1. ordered PbS₀.₅Se₀.₅ (space group P4/mmm), uniaxial [001] strain of +1%: WC volume per atom 27.8 Å³/atom